formula & case & functional & remark & common logarithm of the reaction probability per surface collision from the gas phase at 300 °C, layer blocking not included \\
\hline
reaction Ir(MeCp)(chd)* → Ir(MeCp)* + chd* on Ir(211) precovered with 7.7 NH per nm² & 1.82 nm² cell, chd: 1,3-cyclohexadiene & harmonic transition-state theory on r²SCAN+rVV10//rev-vdW-DF2 & the same calculation in rev-vdW-DF2 missed its lab check on clean surfaces' barriers; the barrier may be far too high, as the path may not begin at the reactant's lowest pose; a lower path may have been missed; DFT didn't follow the whole path; may be too fast, as any rise to the separated fragments isn't counted & -3.9 \\